First-principles data

compound	symmetry	system	functional	remark	result
BaMg₂InGa	I4mm	neutral Ba on the Mg site, 25-atom host supercell, chemical potentials taken from the elemental phases	r²SCAN	-	E_form 1.18 eV
CrPt₆Ga	P4/mmm	substitutional Zn on the Ga site, 1 out of 4	r²SCAN	-	lattice constant a 3.906 angstrom; lattice parameter c 7.789 angstrom; average distance from the dopant site to its 12 nearest neighbors 2.763 angstrom; lattice volume change on a per-atom basis -0.229 %
Ca₃Hf₂TaN₆	C2/m	-	r²SCAN	-	ΔHf -1.70 eV/atom
Ge8SSe2Te5	P1	neutral Te vacancy (site 3 of 5), 48-atom cell, from the pure elements	PET-MAD-S 1.6 (machine-learned potential)	-	E_form 2.29 eV
Au₃Sb₂(010)	Pbam	8.4 Å thick film	HISS+SOC	-	calculated band gap Eg 0.00 eV
Ba₄N₂FBr	C2/m	-	SevenNet-0+D3(BJ) (machine-learned potential)	-	average volume per atom 26.1 Å³ per atom
K3NaAu2Sb2	Pm	-	r²SCAN	-	lattice constant a 6.203 angstrom; lattice parameter b 6.377 angstrom; lattice parameter c 6.712 angstrom
Hg4S2SeTe	Pmm2	-	B1WC	doubtful	calculated largest eigenvalue gap in the neighborhood of the Fermi level 0.290 eV; calculated HOMO-LUMO energy gap ΔEHL 0.290 eV